DFT results

HSE06 predicts that a La–C defect pair (La$_\text{Hf}$–C$_\text{O}$) in ordered Hf$_{0.5}$Zr$_{0.5}$O$_{2}$ in Pc (polar orthorhombic phase, Hf and Zr in alternate (001) planes, charge 0, spin 1/2, on the O site with 2 Hf and 2 Zr at a mean 2.19 Å, about C1 symmetry, nucleus: Hf with 6 O at 2.00 to 2.30 Å and 1 C at 2.17 Å, 2.17 Å from the atom with the most spin) (remark: this charge is never the stable one; the isotropic part lacks core polarization) has an A$_{iso}$(¹⁷⁷Hf) of 3.53 MHz and an axial part (A∥ − A$_{iso}$)/2 of the ¹⁷⁷Hf hyperfine tensor of 2.05 MHz. LAK on r²SCAN geometries predicts that an O atom (neighbours Zn at 1.90 Å (which has 3 O), Ga at 1.90 Å (4 O), Zn at 2.02 Å (4 O); 3.12 Å from the defect) at an O vacancy with one H 3.7 Å away (charge -1; as H on metal; the missing O was bonded to 2 Ga and 1 Zn; the metals nearest to the vacant site are Zn at 1.4 Å, In at 1.9 Å, Zn at 2.3 Å, Ga at 3.0 Å and Zn at 3.3 Å) in amorphous In-Ga-Zn-O (In:Ga:Zn = 1:1:2) (remark: such values missed their lab check; a learned potential made the glass; metals trap two of the electrons, and in HSE06 such forms are almost never as stable as charge +1) has a C_Q(¹⁷O) of 2.64 MHz and a quadrupole asymmetry parameter η of 0.45. r²SCAN+rVV10 gives layered hexagonal (held flat) GaN with Be on 16.7% of the cation sites and Zr on 16.7% of the cation sites (stress-free, one quasi-random Ga32Be8Zr8N48 cell) an average QTAIM atomic charge of Ga of 1.67 e, an average QTAIM atomic charge of Be of 1.74 e, an average QTAIM atomic charge of Zr of 2.31 e and an average QTAIM atomic charge of N of -1.79 e. r²SCAN+rVV10//rev-vdW-DF2 gives the reaction H2* → 2 H* on Ru(0001) precovered with 9.8 NH per nm² (1.02 nm² cell) (remark: the same calculation in rev-vdW-DF2 missed its lab check on clean surfaces' barriers; the layer rearranges into a higher form than its reference, and a lower one may exist; getting through the layer probably has a higher barrier; it binds differently on the clean surface; the top lies below the separated reactants or products) a transition-state destabilization relative to the clean surface, both energies referenced to the gas (positive = less stable) of 0.49 eV. r2SCAN predicts that an O atom (bonded to 2 In and 1 Ga; 2.98 Å from the defect) at an O vacancy (charge 0; the missing O was bonded to 1 In and 2 Ga; nearest metals Ga at 1.3 Å, Ga at 1.4 Å, In at 2.6 Å, Ga at 3.3 Å and In at 3.7 Å) in amorphous In-Ga oxide (In:Ga = 1:5) (remark: not checked against measurements; a learned potential made the glass; with the core hole its sign may differ) has an initial-state O 1s core-level shift (CLS) from the mean O binding energy in the defect-free film of -0.74 eV and an initial-state O 1s core-level shift (CLS) from the same atom's binding energy in the pristine structure of -0.29 eV. RPBE//rev-vdW-DF2 predicts that CH$_{3}$CH$_{2}$I(ads) → C$_{2}$H$_{5}$(ads) + I(ads) on Rh(111) at a Cl precoverage of 6.0 nm⁻² (1.01 nm² cell) has an activation energy (E$_{a}$) relative to the adsorbed reactant state of 1.14 eV, an E$_{a}$ of the reverse step, with the products adsorbed apart as the reference of 1.49 eV and a transition-state destabilization relative to the clean surface, both energies referenced to the gas (positive = less stable) of 0.95 eV. r²SCAN+rVV10 predicts that one N2 molecule in a-Nb$_{2}$O$_{5}$ (at one cell's bottleneck, in a ring of 5 Nb and 5 O atoms, centred 1.98 Å from the nearest atom of the undisturbed glass, closest contact N to O 2.29 Å) (remark: a learned potential made the glass; bonds of the glass change) has a length of the activated jump of 4.5 angstrom, a largest shift in position of a glass atom from before to after the hop of 1.3 angstrom, an E$_{TS}$ − E(shallower site) for that single hop at coarser settings of 0.76 eV and an E$_{m}$ of that single hop from its lower-energy site (coarser settings) of 1.60 eV. BEEF-vdW on rescaled rev-vdW-DF2 geometries predicts that an adsorbed layer of atomic fluorine on the Si-terminated NiSi$_{2}$(111) surface (5.9 F atoms/nm²) (remark: the same calculation in rev-vdW-DF2 missed its lab check on pure metals) has an average adsorption energy per F atom relative to HF(g) − ½ H$_{2}$(g), negative if exothermic of -1.35 eV. r2SCAN gives a Li–In defect pair (Li$_\text{Zn}$–In$_\text{Zn}$) in ZnSe (charge 0, Cs symmetry, local vibrational mode: the 3rd highest of 3, mainly a stretch of Se-Li) a mode kinetic energy fraction on the defect Li of 0.94, a kinetic energy fraction of the mode localized on a Se neighbor at 2.50 Å from the defect Li of 0.04 and an angular deviation from ⟨111⟩ of the motion of the lithium atom in the defect of 5 °. PBEsol predicts that the band of the free O-H stretch of weakly hydrogen-bonded OH2 bonded to Y (one mode per cell) at the reacting site after the step Y-O-H* + HfCl4 → Y-O-HfCl3* + HCl (earlier: YCp3 binds at O-H and loses Cp as CpH, then H2O replaces the grafted group's Cp with OH, releasing CpH (twice)) on (101) surface of α-cristobalite SiO$_{2}$ with 4.9 Q³ silanols/nm² (1.6 nm² cell) (remark: not checked against measurements; another conformer than in r2SCAN+rVV10; one OH had gained or lost an atom beforehand, which the equation doesn't show; the product may have lower forms; rough, from few k-points) has an in-plane IR intensity per cell (x + y) of 100 km/mol. HSE06 predicts that a Mn dopant on an Al site in AlN (charge +2, spin 1, about C3v symmetry, nucleus: N with 4 Al at 1.87 to 1.90 Å, 3.66 Å from the atom with the most spin, mean of 6 alike) has a principal component of A(¹⁴N) with the smallest absolute value of 0.22 MHz, an intermediate-magnitude principal value of the ¹⁴N hyperfine tensor of 0.28 MHz, a largest-magnitude principal value of the ¹⁴N hyperfine tensor of 0.69 MHz and a core contribution to A$_{iso}$(¹⁴N) of -0.06 MHz. optB88-vdW on rev-vdW-DF2 geometries gives an ordered monolayer of the phosphonic acid C18H39O3P (R-PO(OH)2 → RPO3H* + ½ H2, R = octadecyl) on bare Ir(111) surface (remark: not checked against measurements; a thicker slab probably binds a little more strongly; a small difference, which magnifies errors; at one density or more, a proton has passed between the heads, so the equation gives their average form) a differential reaction energy per molecule from 3.93 to 4.49 molecules/nm² (negative = favorable) of -2.4 eV and a differential reaction energy per molecule from 4.49 to 5.24 molecules/nm² (negative = favorable) of -2.9 eV. r2SCAN predicts that an In atom (bonded to 5 O; 3.64 Å from the defect) at an O vacancy holding two H (charge +2; as one H on metal and a hydroxyl; the missing O was bonded to 3 Ga; nearest metals Ga at 1.8 Å, Ga at 2.3 Å, Ga at 2.7 Å, Ga at 3.0 Å and Ga at 3.0 Å) in amorphous indium-gallium oxide (1:2 In:Ga) (remark: such values missed their lab check, which had only other elements; a learned potential made the glass; the sign means little, as η is near 1) has a ¹¹⁵In C_Q of 279 MHz and a quadrupole asymmetry parameter η of 0.98. r2SCAN predicts that a V_N–F pair near the HfO$_{2}$/GaN(0001) heterointerface (1.5 Å into the GaN from interface 1, the Ga face, (0001), of GaN against HfO2) (remark: one site in one model; the defect moves or rebonds away from this site; includes a wider rearrangement of the stack; not checked against measurements) has a passivation reaction energy relative to F$_{2}$ molecules, with the Fermi level at GaN midgap (negative if exothermic) of -3.29 eV and a ΔE$_{pass}$ for HF → 1/2 H$_{2}$ passivation (exothermic < 0), E$_{F}$ at midgap of GaN of -0.47 eV. ωB97M-V/C-PCM//B3LYP-D4 predicts that the aqueous cleavage of the Ge-O bond of Ge(GeH3)3-OGeH3 (a cluster model of germanium's native oxide) by HF (3 further explicit waters, etchant at 1 mol/L, associative path) (remark: this method missed its lab check) has a G$_{rel}$ of the reactant complex (RC) at 25 °C, with the infinitely separated reactants set to zero of 24.2 kJ/mol, a G$_{rel}$ of the intermediate (adduct, 25 °C, separated reactants as reference) of 13.9 kJ/mol and a Gibbs free energy of the product complex relative to the separated reactants at 25 °C of 15.3 kJ/mol. r2SCAN predicts that the nearest metal to an H on metal at an O vacancy holding one H (charge +1) in amorphous In-Ga-Zn-O (In:Ga:Zn = 5:1:3) (remark: such values missed their lab check; a learned potential made the glass; some sites include a lasting rearrangement of the glass) has an average magnitude of C_Q(⁶⁷Zn) over 6 such Zn sites of 20.4 MHz, a lowest absolute value of C_Q(⁶⁷Zn) across 6 Zn-occupied sites of 12.1 MHz, a 6-site maximum of the magnitude of C_Q = eQV_zz/h for Zn-67 where the atom in question is Zn of 38.4 MHz and a 1σ dispersion in the magnitude of C_Q (e²qQ/h) for ⁶⁷Zn over 6 zinc sites of 9.7 MHz. r²SCAN-D4/SMD//B3LYP-D4 gives breaking of the Sn-O bond of SnF$_{3}$-OSi(OH)$_{3}$ by water in aqueous solution (a model cluster for tin silicate) (3 further explicit waters, in pure water, hydrolysis) (remark: this method missed its lab check; the change with temperature is unreliable; the metal has fewer neighbors than in many solids, so may react far more easily than its film; the metal may hold too few waters; ωB97M-V's barriers on metals are below measured ones; forms with a further bridge, which can be much lower, were left out) a per-bond log10 TST rate (rate in s⁻¹) in water alone at T = 80 °C of 3.6 and a per-bond log10 TST rate (rate in s⁻¹) in water alone at T = 160 °C of 5.3. PBEsol ΔSCF on r²SCAN+rVV10 geometries predicts that a Hf atom (in C2H6HfN; bonded to N, and to 4 O of the surface) of the adsorbed product of the step O-H* + (O)2Hf(NMe2)2* → (O)3Hf(NMe2)* + HNMe2 (earlier: Hf(NMe2)4 binds at O-H and loses NMe2 as HNMe2, then the grafted group loses NMe2 as HNMe2 to another O-H) on HfO$_{2}$(001) (monoclinic, hydroxylated, bridging OH at 7.6 nm⁻²) (coverage 0.95 per nm²) (remark: not checked against measurements; the product may have lower forms; less sure for a transition metal in a compound) has a Hf 4f7/2 core-level shift referenced to Hf bound to 4 N in gaseous TDMAH of 0.22 eV. one-shot HSE06 on r²SCAN+rVV10 orbitals and geometries gives a free-standing (010) film of 6 cation layers cut from polar orthorhombic (Pca21) ZrO2 (polar axis c, 2×1 cell, bare, doped with 2 Gd for Zr and 1 O vacancy per 54 Å² cell, dopants in the middle layers) (remark: not checked against measurements; the doped film is only metastable; includes a rearrangement of a face) an energy to dissolve cubic bixbyite Gd$_{2}$O$_{3}$ in the host and precipitate monoclinic ZrO$_{2}$ of -0.203 eV per Gd. r²SCAN+rVV10 gives the etch step (*Ge)SiH2F → *GeF + SiH2(g) (SiH2 leaving) on H-terminated Ge(111) (one H per surface Ge atom) (1.25 nm² cell) (remark: other bonds change too) a dipole moment change Δμ$_{z}$ per cell (z pointing out of the surface, after minus before the step, any volatile product removed) of -0.14 e Å. TASK predicts that interstitial oxygen near the interface between amorphous SiO$_{2}$ and the underlying amorphous InGaZnO$_{4}$ (4.7 Å into the amorphous InGaZnO4 from interface 1, bonded to 1 Ga + 1 In + 1 O at charge +2, bonded to 2 Ga + 2 In at charge -2) (remark: one site in one model; a metastable level in HSE06; includes a wider rearrangement of the stack; the defect moves or rebonds away from this site; not converged with the cell's size; the same calculation in HSE06 missed its lab check) has an E$_{t}$ − E$_{v}$ (0/-1), a-InGaZnO$_{4}$ of 1.38 eV. r2SCAN gives an In atom (bonded to 4 O; to 5 O without the defect; 2.82 Å from the defect) at an O vacancy (charge 0; the missing O was bonded to 3 In; nearest metals In at 2.3 Å, In at 2.3 Å, In at 2.4 Å, In at 2.8 Å and In at 3.2 Å) in amorphous indium-zinc oxide (5:1 In:Zn) (remark: such values missed their lab check, which had only other elements; a learned potential made the glass) a ¹¹⁵In C_Q of 325 MHz and a quadrupole asymmetry parameter η of 0.20. r2SCAN gives P substituting for Sc at the coincidence interface of Al3Sc(111) with Si-terminated 3C-SiC(111) (substituting for Sc 2.9 Å from the interface plane, one solute atom per 1.16 nm², matched at 4:13 surface cells, rotated by 13.9°, SiC strained by 4.1% and 4.1%) (remark: not checked against measurements; an idealized interface, with no sites tried inside the SiC; the solute relaxes over 1 Å off that site) an impurity segregation energy with respect to a substitutional lattice site in bulk Al$_{3}$Sc (negative if bound) of -0.53 eV. HSE06 ΔSCF on r²SCAN geometries predicts that a metal with a share of the trapped electrons at an O vacancy holding one H (charge -1; with two electrons trapped on metals) in amorphous In-Ga-Zn-O (In:Ga:Zn = 1:3:6) (remark: not checked against measurements; a learned potential made the glass; most sites may ionize in a larger cell; some sites include a lasting rearrangement of the glass; most sites are probably less stable than at charge +1) has a site-to-site variation (1σ) in the Zn 2p core-level shift across the 21 sites where the atom in question is Zn of 0.31 eV. r²SCAN with HSE06 band edges gives Ti on Al's site in Al8SbAs7 in F-43m (an ordered alloy, on the 16e site with 4 As neighbours at a mean 2.48 Å, with the pure elements as reservoirs) (remark: not checked against measurements) an energy of defect formation with the Fermi level at the gap centre of 0.71 eV and a defect charge state q (E$_{F}$ at midgap) of 0.00 e. r²SCAN on HSE06 geometries predicts that an Ir dopant on a Si site in beta-Si$_{3}$N$_{4}$ (charge -2, spin 1/2, about C1 symmetry, nucleus: Si with 4 N at 1.63 to 1.75 Å, 3.16 Å from the atom with the most spin) (remark: the ground state is unsure) has a spin-up minus spin-down electron count in the atom's Voronoi cell of 0.006 electrons. HISS gives O interstitial near the interface of SiO$_{2}$ on both c-plane faces of 4H-SiC (model no. 3) (2.8 Å into the amorphous SiO2 from interface 1, the Si face, (0001), of 4H-SiC against SiO2, bonded to 2 Si at charge 0, bonded to 2 Si at charge -2) (remark: one site in one model; shallow levels aren't counted; the defect moves or rebonds away from this site) a q(E$_{F}$ = E$_{VBM}$), 4H-SiC of 0.00 e and an equilibrium defect charge with E$_{F}$ aligned to the bottom of the conduction band of 4H-SiC of -2 e. PBEsol gives Co_Cu at the Al-terminated θ-CuAl$_{2}$(001)/Ta-terminated WC-type TaN(0001) coincidence interface (one solute atom per 1.08 nm², matched at 3:15 surface cells, rotated by 15°, TaN strained by 0.1% and -3.7%) (remark: not checked against measurements; an idealized interface, with no sites tried inside the TaN) a minimum segregation energy over all sites, relative to a substitutional site in bulk CuAl$_{2}$ (negative if bound) of -0.34 eV. r2SCAN predicts that an N vacancy with added H and F near the interface of Al2O3 on GaN(0001) (1.5 Å into the GaN from interface 1, the Ga face, (0001), of GaN against Al2O3) (remark: one site in one model; shallow levels aren't counted; its depth differs with its charge) has a preferred charge state in the p-type limit (Fermi level at the GaN VBM) of 3 e and a stable charge state for the Fermi level at the GaN conduction band minimum of -1 e. harmonic transition-state theory on RPBE//rev-vdW-DF2 predicts that the reaction AlH3(N(CH3)3)* → AlH2(N(CH3)3)* + H* on Al/Ir-terminated IrAl(110) precovered with 9.8 F per nm² (1.02 nm² cell) (remark: the layer has a lower arrangement that the search missed; the surface itself rearranges; counts from the reactant's rearranged layer; the top may be too high, as its layer is in a higher form than the reactant's; the search may have missed a lower arrangement of the layer; may include a further rebuilding of the surface; may be too fast, as any rise to the separated fragments isn't counted) has a base-10 logarithm of the reaction probability per incident gas molecule at 300 °C, if not blocked by the layer of 0.0. transition-state theory on ωB97M-V//r²SCAN+rVV10 predicts that the reaction AsH3(g) + CH3* → AsH2* + CH4(g) (exchange with a surface group; the molecule's H atom bonds to the surface group's C atom, and the rest of the molecule stays on the surface) at a surface In atom on otherwise unpassivated InAs(110) surface (a neighbouring As bears H, 1.57 nm² cell) (remark: not checked against measurements) has a decadic logarithm of the rate per available site in 1/s, from the gas phase over the barrier, at 1 Torr and 400 °C of -1.9, a decadic logarithm of the rate per available site in 1/s, from the gas phase over the barrier, at 1 Torr and 550 °C of -1.2, a decadic logarithm of the rate per available site in 1/s, from the gas phase over the barrier, at 1 Torr and 700 °C of -0.7, a log₁₀ of the first-order rate constant for reaction from the adsorbed state, in s⁻¹, at 400 °C of 3.3, a log₁₀ of the first-order rate constant for reaction from the adsorbed state, in s⁻¹, at 550 °C of 4.8 and a log₁₀ of the first-order rate constant for reaction from the adsorbed state, in s⁻¹, at 700 °C of 5.8. BEEF-vdW on rescaled rev-vdW-DF2 geometries gives subsurface interstitial F under the Si-terminated C49-TiSi2(021) surface (axes a < c < b, 1.2 F atoms/nm², most stable site up to 2.37 Å deep) (remark: the same calculation in rev-vdW-DF2 missed its lab check on pure metals; the real surface would probably be partly covered by its own adatoms; a host atom moved far off its site; metastable, as a structure with a displaced host atom lies lower) a reaction energy for HF(g) → F(absorbed) + ½ H$_{2}$(g) (negative if exothermic) of 1.90 eV and an energy difference ΔE with respect to F at the surface adsorption site of 3.14 eV.